Calculated properties

SrGe4 (R-3m, no. 166), (10-11) facet by r²SCAN -> surface energy 0.69 J/m2
CuBS2 (Pna21, no. 33), (120) facet by r²SCAN -> surface energy 0.43 J/m2
HfYLaBaO6 (P21, no. 4), (001) facet by r²SCAN -> surface energy 1.06 J/m2
LiTiVC14S4 (P1), (001) surface by r²SCAN -> surface energy 0.05 J/m2
CO (Pnma, no. 62), (210) facet by r2SCAN+rVV10 -> surface energy 0.05 J/m2
YLaO3 (R-3, no. 148), (11-20) facet by r²SCAN -> surface energy 1.09 J/m2
Ti5Hf2 (R-3m, no. 166), (11-20) facet by r²SCAN -> surface energy 1.97 J/m2
Nb3FeCo2Te6 (P31m, no. 157), (2-1-13) facet by r2SCAN+rVV10 (remark: may be polar) -> surface energy 0.87 J/m2
Co5SrP3 (Cmcm, no. 63), (130) facet by r²SCAN -> surface energy 1.62 J/m2
Co4Fe3B3 (P63mc, no. 186), (10-12) facet by r²SCAN -> surface energy 2.52 J/m2
Cu2Sr2O5 (Pbam, no. 55), (111) facet by r²SCAN -> surface energy 1.07 J/m2
NbPO5 (C2/c, no. 15), (101) facet by r²SCAN -> surface energy 0.30 J/m2